Calculated properties

Cu2SeSiTe2 (Cmc21)
functional: DFT (r2SCAN)
median optical transition energy: 3.213 eV

O8SSeTe2 (Cm)
functional: DSH
median optical transition energy: 8.981 eV

Pb8S3Se3Te2 (P2/m)
functional: hybrid DFT (HSE06)
median optical transition energy: 2.960 eV

BSe (R-3m)
functional: rev-vdW-DF2
median optical transition energy: 5.760 eV

SrO2 (Pnma)
functional: MGGAC
median optical transition energy: 10.74 eV

As3Au6Cs2Rb4Sb (Pm)
functional: hybrid DFT (HSE06)
median optical transition energy: 3.754 eV

LiHfRhPb (F-43m)
functional: ωB97X
median optical transition energy: 7.974 eV

ordered Mg0.125Zn0.875O (I-4m2)
functional: DFT (r2SCAN)
median optical transition energy: 8.450 eV

tetragonal PbTiO3 (P4mm)
functional: DFT (r2SCAN)
remark: doubtful: it relaxed to a cell whose proportions differ from the given one's by over 8%
median optical transition energy: 6.482 eV

InSiO3 (P-31m)
functional: HLE16
median optical transition energy: 9.719 eV

Sn4SeS3 (Cm)
functional: r2SCAN+rVV10
median optical transition energy: 3.065 eV
ΔH_mix relative to SnSe (Cmcm) and SnS (Cmcm): 1.065 meV per atom

Co3RhAs4P4 (P1)
functional: optPBE-vdW
median optical transition energy: 2.676 eV